According to LDA, PtCu3Al6 (Pm) (remark: doubtful: it includes the strain energy of another functional's geometry) has a formation energy of -0.40 eV/atom.

At the HSE level, La2FeAlO6 (R-3, no. 148) (biaxial ε∥ = +1.5%, (0001) plane) (remark: not the ground state) shows a magnetization M of 0.50 μB per atom.

According to r²SCAN, ordered Mg0.25Cd0.25Zn0.5S (P3m1, no. 156) (biaxial ε∥ = -1%, (0001) plane) has an a-axis length of 3.897 Å, a lattice parameter c of 13.06 Å, a mass per unit volume of 3.827 g/cm^3, an average nearest-neighbor distance of 2.368 Å, a shortest Zn nearest-neighbour distance of 2.323 Å and a largest Zn–ligand distance in the first coordination shell of 2.372 Å.

At the SevenNet-l3i5 (machine-learned potential) level, Nb2ZrO6 (Immm, no. 71) (biaxial ε∥ = -2.25%, (001) plane) shows a V/N of 10.8 Å³ per atom.